Crystal & System & Functional & Remark & Result \\
\hline
gaseous SbF2Cl & name: chlorodifluoroantimony & ωB97M-V//ωB97X-D3(BJ) & - & Sb 5p character of the excess-electron orbital in the relaxed anion 81 %; F 2p character of the excess-electron orbital in the relaxed anion 10 %; Cl 3p character of the excess-electron orbital in the relaxed anion 7 %; RMS radius of the excess-electron orbital in the relaxed anion 1.8 Å \\
gaseous Sb(OMe)2 & name: dimethoxoantimony & ωB97M-V//ωB97X-D3(BJ) & - & Sb 5p character of the excess-electron orbital in the relaxed anion 92 %; RMS radius of the excess-electron orbital in the relaxed anion 2.0 Å \\
gaseous Sb(SiMe3) & name: (trimethylsilyl)antimony & ωB97M-V//ωB97X-D3(BJ) & - & Sb 5p character of the excess-electron orbital in the relaxed anion 91 %; RMS radius of the excess-electron orbital in the relaxed anion 2.0 Å \\
gaseous Sb(SH) & name: (sulfanyl)antimony & ωB97M-V//ωB97X-D3(BJ) & - & Sb 5p character of the excess-electron orbital in the relaxed anion 96 %; RMS radius of the excess-electron orbital in the relaxed anion 1.9 Å \\
gaseous Sb(vinyl) & name: vinylantimony & ωB97M-V//ωB97X-D3(BJ) & - & Sb 5p character of the excess-electron orbital in the relaxed anion 88 %; C 2p character of the excess-electron orbital in the relaxed anion 11 %; RMS radius of the excess-electron orbital in the relaxed anion 2.1 Å \\
gaseous Sb(iPr)Cl2 & name: dichloro(isopropyl)antimony & ωB97M-V//ωB97X-D3(BJ) & - & Sb 5p character of the excess-electron orbital in the relaxed anion 83 %; Cl 3p character of the excess-electron orbital in the relaxed anion 14 %; RMS radius of the excess-electron orbital in the relaxed anion 1.9 Å \\
gaseous SbCl2(NHMe) & name: dichloro(methylamido)antimony & ωB97M-V//ωB97X-D3(BJ) & - & Sb 5p character of the excess-electron orbital in the relaxed anion 75 %; N 2p character of the excess-electron orbital in the relaxed anion 12 %; Cl 3p character of the excess-electron orbital in the relaxed anion 9 %; RMS radius of the excess-electron orbital in the relaxed anion 2.0 Å \\
gaseous SbH2(OEt) & name: ethoxodihydridoantimony & ωB97M-V//ωB97X-D3(BJ) & - & Sb 5p character of the excess-electron orbital in the relaxed anion 70 %; O 2p character of the excess-electron orbital in the relaxed anion 14 %; H 1s character of the excess-electron orbital in the relaxed anion 8 %; RMS radius of the excess-electron orbital in the relaxed anion 2.1 Å \\
gaseous SbFBr2 & name: dibromofluoroantimony & ωB97M-V//ωB97X-D3(BJ) & - & Sb 5p character of the excess-electron orbital in the relaxed anion 76 %; Br 4p character of the excess-electron orbital in the relaxed anion 17 %; F 2p character of the excess-electron orbital in the relaxed anion 4 %; RMS radius of the excess-electron orbital in the relaxed anion 2.0 Å \\
gaseous SbH3 & name: antimony trihydride & ωB97M-V//ωB97X-D3(BJ) & the ion is at best metastable & Sb 5p character of the excess-electron orbital in the relaxed anion 47 %; H 1s character of the excess-electron orbital in the relaxed anion 38 %; Sb 5s character of the excess-electron orbital in the relaxed anion 4 %; added-electron orbital character not attributable to occupied free-atom shells (geometry-optimized anion) 10 %; RMS radius of the excess-electron orbital in the relaxed anion 2.3 Å \\
gaseous SbBr3 & name: antimony tribromide & ωB97M-V//ωB97X-D3(BJ) & - & Sb 5p character of the excess-electron orbital in the relaxed anion 73 %; Br 4p character of the excess-electron orbital in the relaxed anion 25 %; RMS radius of the excess-electron orbital in the relaxed anion 2.1 Å \\
gaseous SbF2Br & name: bromodifluoroantimony & ωB97M-V//ωB97X-D3(BJ) & - & Sb 5p character of the excess-electron orbital in the relaxed anion 80 %; F 2p character of the excess-electron orbital in the relaxed anion 9 %; Br 4p character of the excess-electron orbital in the relaxed anion 9 %; RMS radius of the excess-electron orbital in the relaxed anion 1.9 Å \\
gaseous SbH2(SH) & name: dihydrido(sulfanyl)antimony & ωB97M-V//ωB97X-D3(BJ) & - & Sb 5p character of the excess-electron orbital in the relaxed anion 64 %; S 3p character of the excess-electron orbital in the relaxed anion 30 %; added-electron orbital character not attributable to occupied free-atom shells (geometry-optimized anion) 4 %; RMS radius of the excess-electron orbital in the relaxed anion 2.5 Å \\